Simulation summary

bixbyite In2O3, Sn(In)–v(O) pair, In site surrounded by 6 O atoms averaging 2.19 Å away, m_tot(q = +3) = 0 μB, m_tot(q = +2) = 1 μB
functional: DD-r2SCAN
remark: one charge is never the lowest (negative U); the pair isn't bound at some charges; from an extrapolated curve; such barriers missed their lab check, and real ones can be far lower
classical capture barrier from the configuration-coordinate curves (electron capture at charge +3): 0.03 eV
Marcus capture barrier (electron capture at charge +3): 0.01 eV

C-type Y2O3, H(i), μ_tot(q = 0) = 1 μB, μ_tot(q = -1) = 0 μB, q = 0 in a metastable atomic configuration
functional: r2SCAN meta-GGA
remark: one charge is never the lowest (negative U); such barriers missed their lab check, and real ones can be far lower
classical capture barrier from the configuration-coordinate curves (electron capture at charge 0): 0.76 eV

zinc-blende SiGe, P(Ge)–v(Si) pair, ordered alloy, total magnetic moment 1 μB for q = 0 and 2 μB for q = -1
functional: HISS
remark: the spin is unsure; the carrier changes its orbital on the way; such barriers missed their lab check, and real ones can be far lower
classical capture barrier from the configuration-coordinate curves (electron capture at charge 0): 0.55 eV
Marcus capture barrier (electron capture at charge 0): 0.46 eV
Marcus capture barrier (hole capture at charge -1): 0.32 eV

A-type La2O3, Hf(La), μ_tot(q = 0) = 1 μB, μ_tot(q = -1) = 0 μB, q = 0 in a metastable atomic configuration
functional: r2SCAN meta-GGA
remark: one charge is never the lowest (negative U); such barriers missed their lab check, and real ones can be far lower
classical capture barrier from the configuration-coordinate curves (electron capture at charge 0): 0.08 eV

cubic diamond (C), Ti(C), spin state with total moment 0 μB for defect charge 0 and 1 μB for defect charge -1
functional: r2SCAN meta-GGA
remark: the carrier changes its orbital on the way; from an extrapolated curve; such barriers missed their lab check, and real ones can be far lower
classical capture barrier from the configuration-coordinate curves (electron capture at charge 0): 0.00 eV

rutile SnO2 in P42/mnm, no. 136, Re substitutional on Sn, overall spin moment 2 μB when the defect charge is +1, 3 μB when it is 0
functional: HSE06 hybrid DFT
remark: such barriers missed their lab check, and real ones can be far lower
classical capture barrier from the configuration-coordinate curves (electron capture at charge +1): 0.08 eV
Marcus capture barrier (electron capture at charge +1): 0.08 eV
Marcus capture barrier (hole capture at charge 0): 0.70 eV

α-quartz SiO2, B(i), μ_tot(q = +2) = 1 μB, μ_tot(q = +1) = 0 μB, q = +1 in a metastable atomic configuration
functional: HISS
remark: one charge is never the lowest (negative U); one vibration describes it poorly; such barriers missed their lab check, and real ones can be far lower
classical capture barrier from the configuration-coordinate curves (electron capture at charge +2): 1.67 eV
Marcus capture barrier (electron capture at charge +2): 0.17 eV
classical capture barrier from the configuration-coordinate curves (hole capture at charge +1): 0.18 eV
Marcus capture barrier (hole capture at charge +1): 0.18 eV

4H-SiC in P6_3mc, hexagonal, complex of a vanadium atom occupying a Si lattice site and a missing C atom, C on h and Si on k, m = 0 μB at charge -1, m = 1 μB at charge -2, q = -1 in a metastable configuration
functional: DD-r2SCAN
remark: may be a broken-symmetry spin state; from an extrapolated curve; such barriers missed their lab check, and real ones can be far lower
classical capture barrier from the configuration-coordinate curves (electron capture at charge -1): 0.25 eV